Formula, Space group, System, Theory, Remark, Result
KPtO6I, P312, +0.75% biaxial strain in the (11-20) plane, PBEsol, -, volume 15.7 Å³ per atom
Ga4SnBi2Se, I-42m, -, PBEsol, -, volume 29.1 Å³ per atom
monoclinic Ba2SrCaC4O12, Pm, -, r²SCAN+rVV10, doubtful, electron effective mass 1.04 electron masses
trigonal Y3AuAg2, P-3m1, -, PBEsol, without LO-TO splitting, highest zone-center phonon 147 cm⁻¹
rhombohedral HgSnF6, R-3, -, r2SCAN, -, lowest optical phonon at the zone centre (negative if imaginary) 86.10 cm⁻¹
trigonal Ga7AlN5As3, P3m1, -1.5% biaxial strain in the (0001) plane, PBEsol, -, "density of states within about 0.4 eV of the Fermi level 0.102 states/eV per atom; energy relative to the unstrained cell 5.139 meV/atom; mean in-plane stress, positive in tension -3.762 GPa"
rhombohedral CuSnTe2, R-3m, -, PBEsol, -, phonon-limited resistivity at 300 K 23.2 μΩ cm
monoclinic Sn4SeS3, Cm, -, PBEsol, -, density 4.588 g/cm³; mean distance to the nearest neighbour 2.606 Å; lattice constant a 15.58 Å; lattice constant b 3.772 Å; lattice constant c 11.13 Å; β of the conventional cell 134.0 °